First-principles data

Calculations on MgSiAsP (P1) (P1 order with 58% unlike pairs) with GGA-PBEsol yield an atomic volume of 22.0 A^3/atom.
Calculations on orthorhombic ZrSn (Cmcm, orthorhombic) with GGA-PBEsol yield an atomic volume of 22.4 A^3/atom.
Calculations on hexagonal SrAu₃Ni₂ (P6/mmm, hexagonal) with AM05 yield an atomic volume of 17.9 A^3/atom.
Calculations on Mn2IrCo2PdAl2 (Imma) with SevenNet-l3i5 (machine-learned potential) yield an atomic volume of 13.2 A^3/atom.